DFT results

An O atom (bonded to 3 In and 1 Zn; 3.40 Å from the defect) at an O vacancy (charge +2; the missing O was bonded to 2 In and 2 Zn; nearest metals Zn at 1.8 Å, Zn at 2.0 Å, In at 2.4 Å, In at 2.4 Å and Ga at 3.1 Å) in amorphous oxide with a metal composition of In:Ga:Zn = 5:1:3 was studied in HSE06 on r2SCAN geometries (remark: such values missed their lab check; a learned potential made the glass; includes a lasting rearrangement of the glass), where its quadrupole coupling C_Q of ¹⁷O equals 3.24 MHz.

Within LAK on r2SCAN geometries, an O atom (bonded to 1 In and 3 Zn at 1.97 to 2.44 Å) in amorphous In-Zn oxide (In:Zn = 1:2) (defect-free, quenched sample 3) (remark: such values missed their lab check; a learned potential made the glass) is found to have a quadrupole coupling C_Q of ¹⁷O of 2.59 MHz.

An O atom (bonded to 2 In and 2 Ga; 3.39 Å from the defect) at an O vacancy (charge +2; the missing O was bonded to 3 In and 1 Ga; nearest metals In at 2.4 Å, In at 2.5 Å, Ga at 2.7 Å, In at 2.7 Å and Ga at 3.2 Å) in amorphous In-Ga-O with In:Ga = 1:1 was studied in DFT (r2SCAN) (remark: such values missed their lab check; a learned potential made the glass; the structure isn't a minimum in HSE06; the sign means little, as η is near 1), where its quadrupole coupling C_Q of ¹⁷O equals 3.07 MHz and its field-gradient asymmetry η equals 0.93.

An O atom (bonded to 1 In and 2 Ga at 1.81 to 2.12 Å) in amorphous In-Ga-O with In:Ga = 1:5 (defect-free, quenched sample 4) was studied in LAK on r2SCAN geometries (remark: such values missed their lab check; a learned potential made the glass), where its quadrupole coupling C_Q of ¹⁷O equals 5.44 MHz.

An O atom (bonded to 2 In and 1 Ga; to 3 In and 1 Ga without the defect; 2.66 Å from the defect) at an O vacancy with one H 3.6 Å away (charge -1; as H on metal; the missing O was bonded to 2 In, 1 Ga and 1 Zn; the metals nearest to the vacant site are Zn at 1.8 Å, In at 1.8 Å, Zn at 2.5 Å, In at 2.7 Å and In at 3.5 Å) in amorphous oxide with a metal composition of In:Ga:Zn = 4:1:1 was studied in LAK on r2SCAN geometries (remark: such values missed their lab check; a learned potential made the glass; it may ionize in a larger cell; metals trap two of the electrons, and in HSE06 such forms are almost never as stable as charge +1), where its quadrupole coupling C_Q of ¹⁷O equals 3.40 MHz.

Within LAK on r2SCAN geometries, an O atom (bonded to 2 In, 1 Ga and 1 Zn; 3.65 Å from the defect) at an O vacancy with one H 2.3 Å away (charge -1; as H on metal; the missing O was bonded to 1 In and 2 Ga; the metals nearest to the vacant site are Ga at 1.5 Å, Zn at 1.6 Å, Zn at 2.3 Å, Ga at 2.5 Å and Ga at 3.0 Å) in amorphous InGaZnO4 (a-InGaZnO4) (remark: such values missed their lab check; a learned potential made the glass; metals trap two of the electrons, and in HSE06 such forms are almost never as stable as charge +1) is found to have a quadrupole coupling C_Q of ¹⁷O of -1.19 MHz.

An O atom (bonded to 3 Ga at 1.84 to 1.99 Å) (the higher in coupling of 2 such) in amorphous Ga2O3 (defect-free, quenched sample 8) was studied in r2SCAN with semicore states (remark: such values missed their lab check; a learned potential made the glass), where its quadrupole coupling C_Q of ¹⁷O equals 5.90 MHz.

Within r2SCAN with semicore states, an O atom (bonded to 2 In and 2 Zn at 1.99 to 2.23 Å) in amorphous oxide with a metal composition of In:Ga:Zn = 2:1:1 (defect-free, quenched sample 8) (remark: such values missed their lab check; a learned potential made the glass; the sign means little, as η is near 1) is found to have a quadrupole coupling C_Q of ¹⁷O of -1.65 MHz.

Within HSE06 on r2SCAN geometries, an O atom (bonded to 1 In and 2 Ga; to 1 In and 3 Ga without the defect; 3.17 Å from the defect) at an O vacancy holding one H (charge -1; as H on metal; the missing O was bonded to 1 In, 1 Ga and 1 Zn; nearest metals In at 1.8 Å, Zn at 2.1 Å, Ga at 2.3 Å, In at 3.2 Å and In at 3.3 Å) in amorphous oxide with a metal composition of In:Ga:Zn = 2:3:1 (remark: such values missed their lab check; a learned potential made the glass; it may ionize in a larger cell; metals trap two of the electrons, and in HSE06 such forms are almost never as stable as charge +1; includes a lasting rearrangement of the glass) is found to have a quadrupole coupling C_Q of ¹⁷O of 5.46 MHz.

An O atom (bonded to 2 Ga and 1 Zn; 3.60 Å from the defect) at interstitial H (charge +1; as a hydroxyl; nearest metals Zn at 2.5 Å, Ga at 2.5 Å, Zn at 2.5 Å, Zn at 2.6 Å and Ga at 2.8 Å) in amorphous Ga-Zn-O with Ga:Zn = 1:1 was studied in DFT (r2SCAN) (remark: such values missed their lab check; a learned potential made the glass; includes a lasting rearrangement of the glass), where its quadrupole coupling C_Q of ¹⁷O equals -5.63 MHz and its field-gradient asymmetry η equals 0.33.

Within DFT (r2SCAN), an O atom (bonded to 2 Ga and 1 Zn; 3.89 Å from the defect) at an O vacancy (charge +2; the missing O was bonded to 2 Ga and 1 Zn; nearest metals Ga at 2.3 Å, Zn at 2.4 Å, Ga at 2.6 Å, Ga at 3.5 Å and Ga at 3.6 Å) in amorphous oxide with a metal composition of In:Ga:Zn = 1:4:1 (remark: such values missed their lab check; a learned potential made the glass) is found to have a quadrupole coupling C_Q of ¹⁷O of 5.07 MHz and a field-gradient asymmetry η of 0.77.

An O atom (bonded to 1 In, 1 Ga and 2 Zn; 3.01 Å from the defect) at an O vacancy with one H 4.8 Å away (charge -1; as H on metal; the missing O was bonded to 1 In and 2 Zn; the metals nearest to the vacant site are In at 1.4 Å, Zn at 2.0 Å, Zn at 2.5 Å, Zn at 3.1 Å and Zn at 3.3 Å) in amorphous oxide with a metal composition of In:Ga:Zn = 1:1:2 was studied in DFT (r2SCAN) (remark: such values missed their lab check; a learned potential made the glass; metals trap two of the electrons, and in HSE06 such forms are almost never as stable as charge +1), where its quadrupole coupling C_Q of ¹⁷O equals -2.63 MHz and its field-gradient asymmetry η equals 0.67.

An O atom (bonded to 2 In and 2 Ga; to 2 In and 1 Ga without the defect; 3.25 Å from the defect) at an O vacancy holding one H (charge -1; as H on metal; the missing O was bonded to 2 In and 1 Ga; nearest metals Ga at 1.7 Å, In at 1.8 Å, In at 2.2 Å, Ga at 3.1 Å and Ga at 3.4 Å) in amorphous oxide with a metal composition of In:Ga:Zn = 3:2:1 was studied in LAK on r2SCAN geometries (remark: such values missed their lab check; a learned potential made the glass; it may ionize in a larger cell; metals trap two of the electrons, and in HSE06 such forms are almost never as stable as charge +1), where its quadrupole coupling C_Q of ¹⁷O equals -2.29 MHz.

An O atom (bonded to 1 In, 1 Ga and 1 Zn; 3.25 Å from the defect) at an O vacancy with one H 2.2 Å away (charge -1; as H on metal; the missing O was bonded to 3 In and 1 Ga; the metals nearest to the vacant site are Ga at 1.6 Å, In at 2.2 Å, In at 2.5 Å, In at 2.5 Å and Ga at 3.4 Å) in amorphous oxide with a metal composition of In:Ga:Zn = 2:1:2 was studied in DFT (r2SCAN) (remark: such values missed their lab check; a learned potential made the glass; it may ionize in a larger cell; metals trap two of the electrons, and in HSE06 such forms are almost never as stable as charge +1), where its quadrupole coupling C_Q of ¹⁷O equals 5.07 MHz and its field-gradient asymmetry η equals 0.18.

An O atom (bonded to 4 Zn; 3.33 Å from the defect) at an O vacancy (charge +2; the missing O was bonded to 1 In and 3 Zn; nearest metals Zn at 2.2 Å, In at 2.3 Å, Zn at 2.3 Å, Zn at 2.9 Å and Zn at 3.7 Å) in amorphous oxide with a metal composition of In:Ga:Zn = 5:1:6 was studied in LAK on r2SCAN geometries (remark: such values missed their lab check; a learned potential made the glass; includes a lasting rearrangement of the glass; the sign means little, as η is near 1), where its quadrupole coupling C_Q of ¹⁷O equals -1.53 MHz.

Within DFT (r2SCAN), an O atom (bonded to 3 In and 1 Zn; to 2 In and 1 Zn without the defect; 3.45 Å from the defect) at an O vacancy (charge +2; the missing O was bonded to 4 In; nearest metals In at 2.4 Å, In at 2.4 Å, In at 2.6 Å, In at 2.7 Å and In at 3.6 Å) in amorphous In-Zn-O with In:Zn = 5:1 (remark: such values missed their lab check; a learned potential made the glass) is found to have a quadrupole coupling C_Q of ¹⁷O of 5.15 MHz and a field-gradient asymmetry η of 0.44.

Within HSE06 on r2SCAN geometries, an O atom (bonded to 2 Ga and 1 Zn; 2.79 Å from the defect) at interstitial H (charge +1; as a hydroxyl; nearest metals Ga at 2.5 Å, Ga at 2.5 Å, Ga at 2.8 Å, Zn at 3.1 Å and Zn at 3.3 Å) in amorphous Ga-Zn oxide (Ga:Zn = 5:1) (remark: such values missed their lab check; a learned potential made the glass) is found to have a quadrupole coupling C_Q of ¹⁷O of 5.63 MHz.

Within LAK on r2SCAN geometries, an O atom (bonded to 2 In and 2 Zn; 3.34 Å from the defect) at interstitial H (charge -1; as H on metal; nearest metals In at 1.8 Å, In at 1.9 Å, Zn at 2.9 Å, Zn at 3.0 Å and Zn at 3.2 Å) in amorphous In-Zn-O with In:Zn = 1:1 (remark: such values missed their lab check; a learned potential made the glass; usually not the lowest form at this charge) is found to have a quadrupole coupling C_Q of ¹⁷O of 3.19 MHz.

An O atom (bonded to 1 In, 1 Ga and 1 Zn at 1.87 to 2.13 Å) in amorphous oxide with a metal composition of In:Ga:Zn = 1:3:2 (defect-free, quenched sample 8) was studied in r2SCAN with semicore states (remark: such values missed their lab check; a learned potential made the glass), where its quadrupole coupling C_Q of ¹⁷O equals 4.10 MHz.

An O atom (bonded to 2 Ga and 1 Zn at 1.79 to 1.95 Å) in amorphous oxide with a metal composition of In:Ga:Zn = 1:3:6 (defect-free, quenched sample 8) was studied in LAK on r2SCAN geometries (remark: such values missed their lab check; a learned potential made the glass), where its quadrupole coupling C_Q of ¹⁷O equals 3.60 MHz.

An O atom (bonded to 3 In; to 4 In without the defect; 1.98 Å from the defect) at an O vacancy (charge +2; the missing O was bonded to 3 In and 1 Ga; nearest metals In at 2.0 Å, In at 2.0 Å, Ga at 2.2 Å, In at 2.6 Å and Ga at 3.7 Å) in amorphous In-Ga-O with In:Ga = 3:1 was studied in LAK on r2SCAN geometries (remark: such values missed their lab check; a learned potential made the glass), where its quadrupole coupling C_Q of ¹⁷O equals 4.29 MHz.

Within LAK on r2SCAN geometries, an O atom (bonded to 2 In and 1 Ga; 3.44 Å from the defect) at an O vacancy holding one H (charge -1; as H on metal; the missing O was bonded to 2 In and 1 Ga; nearest metals In at 1.9 Å, In at 1.9 Å, Ga at 1.9 Å, In at 3.3 Å and Ga at 3.5 Å) in amorphous In-Ga-O with In:Ga = 1:2 (remark: such values missed their lab check; a learned potential made the glass; metals trap two of the electrons, and in HSE06 such forms are almost never as stable as charge +1) is found to have a quadrupole coupling C_Q of ¹⁷O of 5.19 MHz.

An O atom (bonded to 3 In and 1 Zn; 2.71 Å from the defect) at an O vacancy holding two H (charge +2; as one H on metal and a hydroxyl; the missing O was bonded to 4 In; nearest metals In at 1.9 Å, In at 2.0 Å, In at 2.4 Å, In at 2.6 Å and In at 3.3 Å) in amorphous In-Zn oxide (In:Zn = 2:1) was studied in LAK on r2SCAN geometries (remark: such values missed their lab check; a learned potential made the glass; includes a lasting rearrangement of the glass), where its quadrupole coupling C_Q of ¹⁷O equals 1.51 MHz.

An O atom (bonded to 1 Ga and 3 Zn; 3.39 Å from the defect) at an O vacancy with one H 2.8 Å away (charge -1; as H on metal; the missing O was bonded to 3 Ga; the metals nearest to the vacant site are Ga at 1.5 Å, Ga at 1.6 Å, Ga at 2.5 Å, Zn at 3.3 Å and Zn at 3.7 Å) in amorphous Ga-Zn-O with Ga:Zn = 1:2 was studied in HSE06 on r2SCAN geometries (remark: such values missed their lab check; a learned potential made the glass; metals trap two of the electrons, and in HSE06 such forms are almost never as stable as charge +1), where its quadrupole coupling C_Q of ¹⁷O equals 3.56 MHz.

Within LAK on r2SCAN geometries, an O atom (bonded to 1 In and 2 Ga; 3.10 Å from the defect) at an O vacancy holding one H (charge -1; as H on metal; the missing O was bonded to 1 In, 1 Ga and 1 Zn; nearest metals In at 1.6 Å, Zn at 1.9 Å, Ga at 2.1 Å, Ga at 3.1 Å and Ga at 3.3 Å) in amorphous oxide with a metal composition of In:Ga:Zn = 1:2:1 (remark: such values missed their lab check; a learned potential made the glass; it may ionize in a larger cell; metals trap two of the electrons, and in HSE06 such forms are almost never as stable as charge +1; includes a lasting rearrangement of the glass) is found to have a quadrupole coupling C_Q of ¹⁷O of 4.24 MHz.

Within HSE06 on r2SCAN geometries, an O atom (bonded to 3 In; 2.83 Å from the defect) at interstitial H (charge -1; as a hydroxyl; nearest metals In at 2.5 Å, In at 2.6 Å, In at 2.8 Å, In at 2.9 Å and In at 3.0 Å) in amorphous In2O3 (remark: such values missed their lab check; a learned potential made the glass; it may ionize in a larger cell; metals trap two of the electrons, and in HSE06 such forms are almost never as stable as charge +1; includes a lasting rearrangement of the glass) is found to have a quadrupole coupling C_Q of ¹⁷O of 4.05 MHz.

Within r2SCAN with semicore states, an O atom (bonded to 2 In and 1 Ga at 1.84 to 2.11 Å) in amorphous In-Ga-O with In:Ga = 2:1 (defect-free, quenched sample 8) (remark: such values missed their lab check; a learned potential made the glass) is found to have a quadrupole coupling C_Q of ¹⁷O of 4.69 MHz.

An O atom (bonded to 2 In and 2 Zn; 3.62 Å from the defect) at an O vacancy (charge +2; the missing O was bonded to 3 In; nearest metals In at 2.5 Å, In at 2.6 Å, In at 3.0 Å, Zn at 3.2 Å and Zn at 3.4 Å) in amorphous In-Ga-Zn oxide (In:Ga:Zn = 3:1:2) was studied in DFT (r2SCAN) (remark: such values missed their lab check; a learned potential made the glass), where its quadrupole coupling C_Q of ¹⁷O equals -2.36 MHz and its field-gradient asymmetry η equals 0.38.

Within LAK on r2SCAN geometries, an O atom (bonded to 3 In; 2.77 Å from the defect) at an O vacancy holding one H (charge +1; as H on metal; the missing O was bonded to 1 In and 2 Ga; nearest metals Ga at 1.9 Å, Ga at 2.2 Å, In at 2.8 Å, In at 3.4 Å and In at 3.5 Å) in amorphous oxide with a metal composition of In:Ga:Zn = 3:1:1 (remark: such values missed their lab check; a learned potential made the glass) is found to have a quadrupole coupling C_Q of ¹⁷O of 4.67 MHz.

An O atom (bonded to 2 In and 2 Zn; 3.87 Å from the defect) at interstitial H (charge -1; as H on metal; nearest metals In at 1.9 Å, In at 2.5 Å, In at 2.5 Å, Zn at 2.5 Å and Ga at 2.7 Å) in amorphous In-Ga-Zn oxide (In:Ga:Zn = 2:1:3) was studied in HSE06 on r2SCAN geometries (remark: such values missed their lab check; a learned potential made the glass; usually not the lowest form at this charge), where its quadrupole coupling C_Q of ¹⁷O equals -3.17 MHz.

Within LAK on r2SCAN geometries, an O atom (bonded to 3 In and 1 Ga; 3.77 Å from the defect) at an O vacancy holding one H (charge -1; as H on metal; the missing O was bonded to 3 In and 1 Zn; nearest metals In at 2.0 Å, In at 2.0 Å, Zn at 2.3 Å, In at 2.7 Å and Zn at 3.2 Å) in amorphous oxide with a metal composition of In:Ga:Zn = 4:2:3 (remark: such values missed their lab check; a learned potential made the glass; it may ionize in a larger cell; metals trap two of the electrons, and in HSE06 such forms are almost never as stable as charge +1) is found to have a quadrupole coupling C_Q of ¹⁷O of 2.80 MHz.

Within LAK on r2SCAN geometries, an O atom (bonded to 4 In at 2.14 to 2.43 Å) in amorphous oxide with a metal composition of In:Ga:Zn = 10:1:1 (defect-free, quenched sample 5) (remark: such values missed their lab check; a learned potential made the glass) is found to have a quadrupole coupling C_Q of ¹⁷O of -1.97 MHz.